Computed values

An O atom (bonded to 1 In, 1 Ga and 2 Zn at 1.93 to 2.12 Å) in a-InGaZnO (In:Ga:Zn = 1:3:6) (pristine structure from quench run 4) was studied in HSE06 on r2SCAN geometries (remark: such values missed their lab check; a learned potential made the glass), where its ¹⁷O quadrupole coupling constant (C_Q) equals -1.78 MHz.

Within r2SCAN with semicore states, an O atom (bonded to 4 In at 2.05 to 2.25 Å) in low-density a-InGaZnO4 model with ρ = 5.53 g·cm⁻³ (pristine structure from quench run 5) (remark: such values missed their lab check; a learned potential made the glass) is found to have a ¹⁷O quadrupole coupling constant (C_Q) of -1.53 MHz.

An O atom (bonded to 1 In and 2 Zn; 3.18 Å from the defect) at an O vacancy (charge 0; the missing O was bonded to 1 In and 2 Zn; nearest metals In at 1.7 Å, Zn at 1.7 Å, Zn at 2.6 Å, In at 3.5 Å and In at 3.6 Å) in amorphous indium-zinc oxide (5:1 In:Zn) was studied in HSE06 on r2SCAN geometries (remark: such values missed their lab check; a learned potential made the glass), where its ¹⁷O quadrupole coupling constant (C_Q) equals 4.43 MHz.

An O atom (bonded to 3 In and 1 Zn at 1.98 to 2.26 Å) in amorphous In-Ga-Zn oxide (In:Ga:Zn = 5:1:3) (defect-free, quenched sample 4) was studied in r2SCAN meta-GGA (remark: such values missed their lab check; a learned potential made the glass), where its ¹⁷O quadrupole coupling constant (C_Q) equals 2.40 MHz and its quadrupolar asymmetry equals 0.70.